Calculated properties

Ni in place of one Si atom 5.4 Å below the Si-terminated C49-TiSi2(021) surface, axes a < c < b by BEEF-vdW on rescaled rev-vdW-DF2 geometries (remark: the same calculation in rev-vdW-DF2 missed its lab check on pure metals; the real surface would probably be partly covered by its own adatoms; not fully relaxed) → substitution energy (Ni taken from ferromagnetic solid Ni, Si returned to solid Si) 0.52 eV
I in place of one Si atom 4.5 Å below the Mo/Si-terminated tetragonal MoSi2(110) surface by BEEF-vdW on rescaled rev-vdW-DF2 geometries (remark: the same calculation in rev-vdW-DF2 missed its lab check on pure metals) → substitution energy (I taken from gaseous HI minus ½ H2, Si returned to solid Si) 4.78 eV